Calculated properties

1. BeBrCl (Ima2): PET-OMAD-S+D3(BJ) (machine-learned potential) energy of mixing from BeBr2 and BeCl2 in the Ibam structure 1.902 meV/atom